1. daubréelite (iron chromium sulfide): vdW-DF-cx calculated band gap 0.00 eV
2. monoclinic N6Nb2TiZr3 (No. 6): PET-OMAD-S (machine-learned potential) bulk modulus 255 GPa
3. rhombohedral AlInMgO4 (No. 160): PBEsol lattice constant a 3.285 Å, lattice constant c 25.17 Å, density 4.873 g/cm³, mean distance to the nearest neighbour 1.944 Å, shortest distance from O to its first shell of neighbours 1.858 Å, longest distance from O to its first shell of neighbours 2.179 Å
4. tetragonal Ba2O6TiZr (No. 99): PBE formation energy -3.20 eV/atom
5. alpha-titanium, ε_biax = -0.5% in the (0001) plane: PBE lowest optical phonon at the zone centre (negative if imaginary) 130.3 cm⁻¹
6. orthorhombic HfO6Sr2Ti (No. 25), ε_biax = +1.5% in the (001) plane: r2SCAN volume 13.3 Å³/atom
7. As4BrClI2Se4, sheet, uniaxial Δa/a_0 = +2.25%, with a the shortest lattice vector: HSEsol ionization potential 5.92 eV
8. orthorhombic potassium niobium oxide, under +1.5% shear between [100] and [010]: GW (G₀W₀@PBE) calculated band gap 3.18 eV